DFT results

At the the study of a defect in HSE06 (with r2SCAN's lattice and size correction) level, H_{i} in CaHgO2 in R-3m, No. 166 shows an EC − ED of interstitial hydrogen (HSE06) of 1.29 eV, an acceptor transition level of the defect above the valence band maximum (HSE06) of 2.83 eV, a distance of the deepest charge transition level from the closer band edge, calculated with HSE06 of 1.29 eV and a H⁺ interstitial formation energy at the valence band edge with respect to gas-phase H2 (HSE06 hybrid functional) of -1.42 eV.
According to the study of a defect in HSE06 (with r2SCAN+rVV10's lattice and size correction), H_{i} in Ge2ON2 in Cmc2_1, No. 36 has an EC − ED of interstitial hydrogen (HSE06) of 0.72 eV, an acceptor transition level of the defect above the valence band maximum (HSE06) of 3.88 eV, a distance of the deepest charge transition level from the closer band edge, calculated with HSE06 of 0.72 eV and a H⁺ interstitial formation energy at the valence band edge with respect to gas-phase H2 (HSE06 hybrid functional) of -1.87 eV.
According to the study of a defect in HSE06 (on r2SCAN+rVV10's structures), interstitial H in hexagonal YGaO3 in P63cm has an EC − ED of interstitial hydrogen (HSE06) of 0.85 eV, an acceptor transition level of the defect above the valence band maximum (HSE06) of 3.94 eV and a distance of the deepest charge transition level from the closer band edge, calculated with HSE06 of 0.85 eV.
At the the study of a defect in HSE06 (with r2SCAN+rVV10's lattice and size correction) level, interstitial H in Be3WN4 in Pmn21 shows an EC − ED of interstitial hydrogen (HSE06) of 0.78 eV, an acceptor transition level of the defect above the valence band maximum (HSE06) of 3.97 eV, a distance of the deepest charge transition level from the closer band edge, calculated with HSE06 of 0.78 eV and a H⁺ interstitial formation energy at the valence band edge with respect to gas-phase H2 (HSE06 hybrid functional) of -1.11 eV.
At the the study of a defect in HSE06 (with r2SCAN's lattice and size correction) level, interstitial H in Sr2Ca3CdO6 in Fddd shows an EC − ED of interstitial hydrogen (HSE06) of 0.82 eV, an acceptor transition level of the defect above the valence band maximum (HSE06) of 3.55 eV, a distance of the deepest charge transition level from the closer band edge, calculated with HSE06 of 0.82 eV and a H⁺ interstitial formation energy at the valence band edge with respect to gas-phase H2 (HSE06 hybrid functional) of -1.46 eV.
At the the study of a defect in HSE06 (on r2SCAN+rVV10's structures) level, H_{i} in Li3ScO3 in R-3, No. 148 shows an EC − ED of interstitial hydrogen (HSE06) of 2.13 eV, an acceptor transition level of the defect above the valence band maximum (HSE06) of 4.35 eV and a distance of the deepest charge transition level from the closer band edge, calculated with HSE06 of 2.13 eV.
At the the study of a defect in HSE06 (with r2SCAN's lattice and size correction) level, H_{i} in molybdenum trioxide in P6_3/m, No. 176 shows an EC − ED of interstitial hydrogen (HSE06) of 1.46 eV, an acceptor transition level of the defect above the valence band maximum (HSE06) of 4.48 eV, a distance of the deepest charge transition level from the closer band edge, calculated with HSE06 of 1.46 eV and a H⁺ interstitial formation energy at the valence band edge with respect to gas-phase H2 (HSE06 hybrid functional) of -2.67 eV.